Simulation summary

r2SCAN meta-GGA gives NaTl-type LiZn (remark: without LO-TO splitting) a top optical phonon of 405 cm-1.